Task: estimate the HSE06-D3(BJ)//r²SCAN+rVV10 with a ωB97M-V cluster correction result for the reaction Ga(C2H5)3(g) → Ga(C2H5)2* + C2H5* (dissociative adsorption) at the two atoms of one dimer (bare Ge and bare Ge) on otherwise H-covered Ge(001)-2×1 (2.56 nm² cell) (remark: not checked against measurements).
Answer: adsorption energy before reaction (negative if bound) -1.00 eV and reaction energy (from the separated reactants to the product) -2.63 eV

Q: What does r²SCAN+rVV10 give for the ligand transfer F* + AlCl(CH3)2 → CH3* + AlFCl(CH3), which hands CH3 to a top Ba atom (originally bonded to 7 F) on BaF2 (111) (lateral cell area of 1.48 nm²) (remark: not checked against measurements)?
A: The adsorption energy before reaction (negative if bound) is -2.17 eV, the reaction energy (from the separated reactants to the separated products) is 1.17 eV, the reaction energy (from the separated reactants to the adsorbed products, before desorption) is -1.27 eV and the desorption energy of the gaseous product is 2.43 eV.